Simulation summary

1. CoCrV4 in P4/mmm, neutral antisite Co on the Cr sublattice (Co_Cr), 24 atoms per supercell, pure elements as reference: r2SCAN+rVV10 E_f -0.16 eV
2. RuSe2 in Pa-3, (001) surface, 12.0 Å film: PBEsol specific surface energy 1.19 J/m2
3. As2CsRh2(100) surface in I4/mmm, slab thickness = 8.0 Å: vdW-DF work function 3.50 eV
4. Al5As3Sb2 in Imm2: PBEsol volume 25.3 Å^3/atom
5. MoTa7 in P-1, neutral C interstitial (C_i), 32-atom host supercell, Ta-rich regime: r2SCAN+SOC (remark: doubtful: it includes the strain energy of another functional's geometry) E_f -1.36 eV
6. Cu2NiPd3 in P4/mmm: PBEsol density of states within about 0.2 eV of the Fermi energy 0.859 states/eV per atom, spin polarisation near the Fermi level -55.85 %, G_Hill 42.64 GPa, Young's modulus (Voigt–Reuss–Hill average) 119.1 GPa, c11 207.1 GPa, c12 179.1 GPa
7. Mn2O8WZr(100) surface in Cmmm, slab thickness = 9.7 Å: r2SCAN+rVV10 (remark: not the ground state) net magnetization 0.67 μB/atom
8. CdHfF6 in Fm-3m, (001) surface, 8.4 Å film: r2SCAN+D3(BJ)-ATM CBM depth below vacuum 4.13 eV
9. IrMg2Si2(100) surface in P4/mbm, slab thickness = 15.5 Å: PBEsol density of states within about 0.2 eV of the Fermi energy 0.383 states/eV per atom
10. chalcopyrite copper aluminium disulphide in I-42d, Al-site Cr (Cr_Al), 1/10 substitution: PBEsol+SOC total spin magnetic moment of the cell 3 μB, largest local spin magnetic moment μ_spin 2.939 μB, maximum absolute m_orb over all atomic sites 0.009 μB
11. HfNiP2 in P4/nmm, neutral C interstitial (C_i), 32 atoms per supercell, pure elements as reference: OFR2 (remark: doubtful: it includes the strain energy of another functional's geometry) E_f 3.27 eV
12. HfZr2Rh3, (001) film, about 15 Å thick (on the ordered crystal's own axes), with Co for the outermost Rh: OFR2 density of states within about 0.2 eV of the Fermi energy 0.575 states/eV per atom